## WMoNbTaSe8 [Pmm2, #25]
DFT-PBE results
remark: doubtful: it includes the strain energy of another functional's geometry
enthalpy of mixing ΔH_mix from the Pmm2 end members TaNbW2Se8 and TaNbMo2Se8: -1.120 meV atom⁻¹